trigonal HfSi7C8 (P3m1), in the unit cell of GeSi7C8 by B3LYP -> calculated energy gap 2.4 eV
rhombohedral Cd2Zn3S3Se2 (R3m), under uniaxial strain of +3% in the [0001] direction, other dimensions fixed by mBJ -> calculated energy gap 2.5 eV
PbCl2, sheet, +1% uniaxial strain along a shortest lattice vector, other dimensions held by DFT-PBEsol -> calculated energy gap 2.9 eV
Sn3Ge2SiN8 (Pm), +1% biaxial strain in the (001) plane by PBE0@PBE -> calculated energy gap 3.0 eV
monoclinic Ga3AlN4 (Cm), Cm site ordering, fraction of unlike pairs = 29% by r²SCAN+D3(BJ) -> calculated energy gap 2.6 eV; vs lab value: Al0.25Ga0.75N (alloy, amorphous): optical gap = 4.1 eV (film, from transmission cutoff near 300 nm, UV-visible transmission)
CuInO2 (R3m), +1.5% uniaxial strain along [11-20] by DFT-PBEsol -> calculated energy gap 0.0 eV
Na6Sn2S7 (C2/c), -0.75% biaxial strain in the (100) plane by DFT-PBE (remark: doubtful: the k-points may have missed a band edge, or a crossing of bands) -> calculated energy gap 2.0 eV
monoclinic Ge2SiN4 (Cc) by WC -> calculated energy gap 2.3 eV
Bi2Sb4Te9, sheet, +1% equibiaxial in-plane strain by HSE06@PBE -> calculated energy gap 1.0 eV
zinc-blende CdSe by DFT-r2SCAN -> calculated energy gap 1.0 eV; vs lab value: band gap = 1.67 eV (zincblende)
orthorhombic InGa2PAs2 (Imm2) by GW (G0W0 from PBE) -> calculated energy gap 1.2 eV
trigonal Mg3SSeTe (P3m1) by DFT-PBEsol -> calculated energy gap 1.3 eV